Calculated properties

We ran rev-vdW-DF2 on the band of the bend of OH bonded to Si (mixed with the Si-O stretch of OH bonded to Si; one mode per cell) at the reacting site after the step O-H* + (O)2Hf(NEtMe)2* → (O)3Hf(NEtMe)* + HNEtMe (earlier: Hf(NEtMe)4 binds at O-H and loses NEtMe as HNEtMe, then the grafted group loses NEtMe as HNEtMe to another O-H) on amorphous SiO$_{2}$ with 4.1 OH/nm² (cell covering 1.5 square nanometres) (remark: such values missed their lab check in r2SCAN+rVV10; one small patch, and a learned potential made the glass; the product may have lower forms) and found that its harm. freq. is 902 cm-1.